HSE06 on r2SCAN geometries run on a-GaZnO (Ga:Zn = 1:1), Ga atom (with a share of the trapped electrons; neighbours O at 1.88, 1.91 and 1.92 Å; nearest metal Ga at 2.54 Å; 1.66 Å from the defect) at an O vacancy (charge 0; the missing O was bonded to 2 Ga and 1 Zn; nearest metals Ga at 1.5 Å, Ga at 1.7 Å, Zn at 2.5 Å, Ga at 3.5 Å and Ga at 3.8 Å) (remark: such values missed their lab check; a learned potential made the glass) finished: C_Q(⁷¹Ga) = -15.4 MHz, ηQ = 0.78
LAK on r2SCAN geometries run on a-InGaO (In:Ga = 1:5), Ga atom (bonded to 5 O; 1.87 Å from the defect) at an O vacancy (charge +2; the missing O was bonded to 3 Ga; nearest metals Ga at 1.9 Å, Ga at 1.9 Å, Ga at 2.0 Å, Ga at 3.5 Å and Ga at 3.6 Å) (remark: such values missed their lab check; a learned potential made the glass) finished: C_Q(⁷¹Ga) = -24.7 MHz
LAK on r2SCAN geometries run on a-GaZnO (Ga:Zn = 2:1), Ga atom (bonded to 4 O; 2.77 Å from the defect) at interstitial H (charge +1; as a hydroxyl; nearest metals Ga at 2.4 Å, Zn at 2.5 Å, Zn at 2.6 Å, Ga at 2.8 Å and Ga at 3.1 Å) (remark: such values missed their lab check; a learned potential made the glass) finished: C_Q(⁷¹Ga) = 18.3 MHz
LAK on r2SCAN geometries run on a-InGaO (In:Ga = 1:2), Ga atom (bonded to 4 O; 3.63 Å from the defect) at an O vacancy holding one H (charge -1; as H on metal; the missing O was bonded to 2 In and 1 Ga; nearest metals In at 1.9 Å, In at 1.9 Å, Ga at 1.9 Å, In at 3.3 Å and Ga at 3.5 Å) (remark: such values missed their lab check; a learned potential made the glass; metals trap two of the electrons, and in HSE06 such forms are almost never as stable as charge +1; the sign means little, as η is near 1) finished: C_Q(⁷¹Ga) = -8.0 MHz
r2SCAN run on amorphous InGaZnO_x (In/Ga/Zn molar ratio 1/4/1), Ga atom (bonded to 4 O; 2.46 Å from the defect) at interstitial H (charge +1; as a hydroxyl; nearest metals Zn at 2.4 Å, Ga at 2.5 Å, Ga at 2.5 Å, In at 2.7 Å and In at 2.8 Å) (remark: such values missed their lab check; a learned potential made the glass) finished: C_Q(⁷¹Ga) = 26.4 MHz, ηQ = 0.73
HSE06 on r2SCAN geometries run on amorphous Ga-Zn oxide (Ga:Zn = 5:1), Ga atom (bonded to 4 O at 1.83 to 1.88 Å), defect-free, quenched sample 4 (remark: such values missed their lab check; a learned potential made the glass) finished: C_Q(⁷¹Ga) = -15.0 MHz